the gas-phase dissociative electron attachment e⁻ + Co(C2H4)2 → Co(C2H4)⁻ + C2H4; CCSD(T)//ωB97X-D3(BJ) (remark: not checked against measurements; a ground state's spin is unsure); thermodynamic threshold (T = 0 K) 1.40 eV
dissociative electron attachment to gas-phase BiF3 yielding F⁻ and BiF2; ωB97M-V//ωB97X-D3(BJ) (remark: not checked against measurements); thermodynamic threshold (T = 0 K) 1.04 eV
ionizing electron–molecule collision e + Ag(CO) → CO + Ag⁺ + 2e in the gas phase; PBE0-D3(BJ)//ωB97X-D3(BJ) (remark: not checked against measurements); thermodynamic threshold (T = 0 K) 7.74 eV
the gas-phase dissociative ionization e⁻ + CHF2CN → CF2CN⁺ + H + 2 e⁻, parent molecule: difluoroacetonitrile; B2GP-PLYP-D3(BJ)//ωB97X-D3(BJ) (remark: this method's mean absolute error is over its lab check's limit); thermodynamic threshold (T = 0 K) 13.49 eV
gas-phase dissociative electron attachment e⁻ + Ti(NCO)(OMe)3 → Ti(OMe)3 + NCO⁻; ωB97M-V//ωB97X-D3(BJ) (remark: not checked against measurements); thermodynamic threshold (T = 0 K) 0.73 eV
polar dissociation of an isolated CHBrI molecule to CHI⁺ and Br⁻ by electron impact; CCSD(T)//ωB97X-D3(BJ) (remark: not checked against measurements); thermodynamic threshold (T = 0 K) 8.25 eV
gas-phase dissociative electron attachment e⁻ + ZrCl2(NEtMe) → ZrCl2⁻ + NEtMe; r2SCAN-D4//ωB97X-D3(BJ) (remark: not checked against measurements); thermodynamic threshold (T = 0 K) 2.62 eV
the gas-phase dissociative electron attachment e⁻ + MnO2F → MnOF⁻ + O; PBE0-D3(BJ)//ωB97X-D3(BJ) (remark: not checked against measurements; a ground state's spin is unsure); thermodynamic threshold (T = 0 K) 1.09 eV
the gas-phase dissociative ionization e⁻ + CF3OH → CF3⁺ + OH + 2 e⁻, parent molecule: trifluoromethanol; CCSD(T)//ωB97X-D3(BJ); thermodynamic threshold (T = 0 K) 13.91 eV
gas-phase ion-pair formation e⁻ + CuMe2 → CuMe⁺ + CH3⁻ + e⁻; r2SCAN-D4//ωB97X-D3(BJ) (remark: not checked against measurements); thermodynamic threshold (T = 0 K) 10.17 eV
the gas-phase dissociative ionization e⁻ + AlH2(NEtMe) → AlH2⁺ + NEtMe + 2 e⁻; ωB97M-V//ωB97X-D3(BJ) (remark: not checked against measurements); thermodynamic threshold (T = 0 K) 11.04 eV
reaction SiFBrI(g) + e⁻ → SiBrI⁺(g) + F(g) + 2e⁻; CCSD(T)//ωB97X-D3(BJ) (remark: not checked against measurements); thermodynamic threshold (T = 0 K) 13.61 eV
the gas-phase dissociative electron attachment e⁻ + AlF3(PMe3) → AlF2(PMe3)⁻ (as loosely held pieces) + F; ωB97M-V//ωB97X-D3(BJ) (remark: not checked against measurements); thermodynamic threshold (T = 0 K) 5.77 eV
gas-phase dissociative electron attachment e⁻ + SiCl2(py) → SiCl(py)⁻ + Cl, py: pyridine; ωB97M-V//ωB97X-D3(BJ) (remark: not checked against measurements; spin-contaminated); thermodynamic threshold (T = 0 K) 3.34 eV
gas-phase dissociative ionization e⁻ + InMeBr2 → InMeBr + Br⁺ + 2 e⁻; r2SCAN-D4//ωB97X-D3(BJ) (remark: not checked against measurements); thermodynamic threshold (T = 0 K) 15.21 eV
the gas-phase dissociative electron attachment e⁻ + PHCl → PCl⁻ + H; CCSD(T)//ωB97X-D3(BJ) (remark: not checked against measurements); thermodynamic threshold (T = 0 K) 1.88 eV
the gas-phase dissociative ionization e⁻ + InF2Cl → InFCl + F⁺ + 2 e⁻; ωB97M-V//ωB97X-D3(BJ) (remark: not checked against measurements); thermodynamic threshold (T = 0 K) 21.86 eV
dissociative electron attachment to gas-phase HfHCl yielding Cl⁻ and HfH; ωB97M-V//ωB97X-D3(BJ) (remark: not checked against measurements; spin-contaminated); thermodynamic threshold (T = 0 K) 1.61 eV
the gas-phase dissociative electron attachment e⁻ + WO(NH2)2 → W(NH2)2 + O⁻; r2SCAN-D4//ωB97X-D3(BJ) (remark: not checked against measurements; a ground state's spin is unsure); thermodynamic threshold (T = 0 K) 6.61 eV
dissociative (e,2e) ionization of gas-phase RhCl2(NH2) to NH2⁺ and neutral RhCl2; r2SCAN-D4//ωB97X-D3(BJ) (remark: not checked against measurements; a ground state's spin is unsure); thermodynamic threshold (T = 0 K) 13.39 eV
the gas-phase dissociative electron attachment e⁻ + B(vinyl)3 → B(vinyl)2 + C2H3⁻; r2SCAN-D4//ωB97X-D3(BJ) (remark: not checked against measurements); thermodynamic threshold (T = 0 K) 3.58 eV
gas-phase dissociative electron attachment e⁻ + Ti(NMe2)4 → Ti(NMe2)3⁻ + NMe2; ωB97M-V//ωB97X-D3(BJ) (remark: not checked against measurements; a ground state's spin is unsure); thermodynamic threshold (T = 0 K) 3.22 eV
gas-phase dissociative electron attachment e⁻ + ZrCp(NMe2) → Zr(NMe2)⁻ + Cp; B2GP-PLYP-D3(BJ)//ωB97X-D3(BJ) (remark: not checked against measurements; spin-contaminated); thermodynamic threshold (T = 0 K) 4.24 eV
dissociative electron attachment to gas-phase OsO3F yielding O⁻ and OsO2F; B2GP-PLYP-D3(BJ)//ωB97X-D3(BJ) (remark: not checked against measurements); thermodynamic threshold (T = 0 K) 2.45 eV
gas-phase dissociative electron attachment e⁻ + TaCl2(NMe2) → TaCl2 + NMe2⁻; PBE0-D3(BJ)//ωB97X-D3(BJ) (remark: not checked against measurements; a ground state's spin is unsure); thermodynamic threshold (T = 0 K) 3.48 eV
gas-phase dissociative ionization e⁻ + Ti(SiH3)(OMe)3 → Ti(OMe)3⁺ + SiH3 + 2 e⁻; B2GP-PLYP-D3(BJ)//ωB97X-D3(BJ) (remark: not checked against measurements); thermodynamic threshold (T = 0 K) 8.61 eV
gas-phase dissociative ionization e⁻ + NiCl2(thf) → NiCl(thf) + Cl⁺ + 2 e⁻, thf: tetrahydrofuran; B2GP-PLYP-D3(BJ)//ωB97X-D3(BJ) (remark: not checked against measurements; the double hybrid and the other functionals disagree); thermodynamic threshold (T = 0 K) 15.73 eV
gas-phase dissociative electron attachment e⁻ + MgCl(OMe) → Mg(OMe) + Cl⁻; PBE0-D3(BJ)//ωB97X-D3(BJ) (remark: not checked against measurements); thermodynamic threshold (T = 0 K) 1.13 eV
gas-phase dissociative ionization e⁻ + triaz → (CH3)2CHNNNC(CH3)2 + H⁺ + 2 e⁻, parent molecule: the neutral radical of the 1,3-diisopropyltriazenido ligand; r2SCAN-D4//ωB97X-D3(BJ) (remark: not checked against measurements); thermodynamic threshold (T = 0 K) 15.38 eV
AlCl(NCO)⁻ + Cl dissociation channel of electron attachment to an isolated AlCl2(NCO) molecule; B2GP-PLYP-D3(BJ)//ωB97X-D3(BJ) (remark: not checked against measurements); thermodynamic threshold (T = 0 K) 2.69 eV
gas-phase dissociative electron attachment e⁻ + Rh(EtCp)(CO) → Rh(CO) + EtCp⁻; r2SCAN-D4//ωB97X-D3(BJ) (remark: not checked against measurements; a ground state's spin is unsure); thermodynamic threshold (T = 0 K) 1.49 eV
gas-phase dissociative electron attachment e⁻ + MoO2(NEt2) → MoO2 + NEt2⁻; ωB97M-V//ωB97X-D3(BJ) (remark: not checked against measurements); thermodynamic threshold (T = 0 K) 3.16 eV